DFT results

GFN1-xTB (tight binding) predicts that zinc-blende AlAs (space group F-43m) (-0.75% isotropic strain within the (001) plane) has a strain energy Es of 0.577 meV per atom and a half-trace of the in-plane stress tensor (compression negative) of -0.597 GPa. LDA (VWN) gives hexagonal La2O3 (space group P-3m1) a calculated direct gap Eg,dir of 3.817 eV. When La2O3 (C-form, Ia-3) is measured, the optical gap is 5.6 eV (film, onset of strong absorption, UV absorption edge). LDA predicts that YSc2InN4 (space group R3m) has an electron effective mass of 0.40 m0. r2SCAN gives PbBr2 (space group P4_2/mnm) a directionally averaged hole effective mass (harmonic mean) of 1.110 m0. PBE+U gives ZnPbO2 (space group P4mm) (at 3 GPa) a mean atomic volume of 15 Å³ per atom. PBEsol predicts that HfTi3O8 (space group Cm) (-1.2% isotropic strain within the (001) plane) (remark: doubtful) has an electron effective mass of 2.27 m0. GFN1-xTB (tight binding) gives Ge3Si (space group P3m1) a mean atomic volume of 24 Å³ per atom. HSE06@PBE predicts that GeSiO4 (space group C2) (-3.6% isotropic strain within the (001) plane) has a calculated direct gap Eg,dir of 6.192 eV. mBJ gives InSc2BN4 (space group P3m1) an electron effective mass of 0.36 m0. PBE gives Zr4Co7Ge6 (space group Im-3m) (under uniaxial strain of +1.5% in the [001] direction) a DOS within ~0.4 eV of EF of 0.553 states/eV per atom, a strain energy Es of 2.061 meV per atom and a uniaxial stress σ (positive in tension) of 3.131 GPa. LDA predicts that β-Cu2HgI4 (space group I-42m) (+2.4% uniaxial strain along [110]) has an electron effective mass of 0.12 m0. PET-MAD-S 1.6 (machine-learned potential) gives CsCl-type PdIn (+3% biaxial strain in (001), no Poisson relaxation) (remark: without LO-TO splitting) a highest-frequency Γ mode without LO–TO splitting of 112 cm⁻¹. PBEsol predicts that Li2VBiO6 (space group R3) (with the lattice vectors of Li2NbBiO6) (remark: doubtful) has a directionally averaged hole effective mass (harmonic mean) of 2.413 m0. PBE gives Ga3AlN2As2 (space group P3m1) (at 7.5 GPa) a mean atomic volume of 16 Å³ per atom. PET-OMAD-S+D3(BJ) (machine-learned potential) gives TaVO5 (space group Pmn2_1) (remark: without LO-TO splitting) a highest-frequency Γ mode without LO–TO splitting of 1006 cm⁻¹. PBEsol predicts that Cd5MgS5Se (space group P31m) has a lowest ω_opt(Γ) (< 0 if imaginary) of 42.76 cm⁻¹. r2SCAN gives Ti2IrNiSi2 (space group P21/m) (+0.75% uniaxial strain along [001]) a strain energy Es of 0.514 meV per atom and a uniaxial stress σ (positive in tension) of 1.911 GPa. PBE predicts that CoAg3Cu2 (space group P4mm) has a mean atomic volume of 15 Å³ per atom. PBE+D3(BJ) gives ReSSe (space group P-3m1) (-1% isotropic strain within the (0001) plane) a DOS within ~0.2 eV of EF of 0.628 states/eV per atom and a half-trace of the in-plane stress tensor (compression negative) of -1.238 GPa. r2SCAN+rVV10 predicts that CdSn5Se6 (space group Cmm2) (+1% uniaxial strain along [010]) has a calculated energy band gap of 0.0 eV. PET-OMAD-S (machine-learned potential) predicts that In2Ga2PSb3 (space group R3m) has a heat of formation of -0.1 eV/atom. PET-MAD-S 1.6 (machine-learned potential) predicts that ScGa2AlN4 (space group Cm) has a bulk modulus B of 178 GPa. r2SCAN predicts that Sc4Mn7Al (space group P-3m1) has a lattice constant a of 4.858 Å, a unit cell dimension c of 8.267 Å, a mass per unit volume of 5.811 g/cc, a nearest-neighbor distance averaged over all atoms of 2.552 Å, a shortest Mn–neighbor distance in the first coordination shell of 2.362 Å and a d_max from Mn to its first coordination shell of 3.023 Å. PBE predicts that MgCdTe2 (space group P-4m2) has a calculated direct gap Eg,dir of 1.374 eV. rev-vdW-DF2 predicts that NaMg2As2 (space group R-3m) (remark: without LO-TO splitting) has a highest-frequency Γ mode without LO–TO splitting of 298 cm⁻¹. HSE06@PBE predicts that a nanosheet of Bi2Te3 (uniaxial strain εxx = +3%, x ∥ shortest lattice vector) has a calculated energy band gap of 1.3 eV. PBEsol predicts that Sr2NiWO6 (space group I4/m) has a net spin moment of 0.2 Bohr magnetons per atom. PBEsol predicts that CoRu2 (space group Fm-3m) has a DOS within ~0.2 eV of EF of 1.464 states/eV per atom, a Fermi velocity averaged over the Fermi surface of 3.163 10⁵ m/s, a degree of spin polarisation around EF of -13.20 % and a maximum site-projected spin moment of 1.008 μ_B. MACE-MPA-0+D3(BJ) (machine-learned potential) gives Bi2Se2ICl (space group Pmn2_1) (remark: doubtful: it relaxed to a cell whose proportions differ from the given one's by over 8%) a heat of formation of -0.7 eV/atom. vdW-DF-cx predicts that TaMoSe2Te2 (space group P-6m2) (+1.2% biaxial strain in the (0001) plane) has a calculated energy band gap of 0.0 eV. MACE-MPA-0 (machine-learned potential) gives TlInI2 (space group P4/mmm) a bulk modulus B of 17 GPa. MACE-MPA-0+D3(BJ) (machine-learned potential) predicts that Sr2ZrSnO6 (space group Pmm2) has a mean atomic volume of 14 Å³ per atom.